| Compound | Space group | System | Method | net spin magnetic moment per cell [μB] | Largest atomic spin magnetic moment [μB] |
|---|---|---|---|---|---|
| Hf3CrAl2C2 | #156 | B dopant on a C site (next to 3 Cr and 3 Hf), 1 out of 8 | HSE | 9.969 | 2.528 |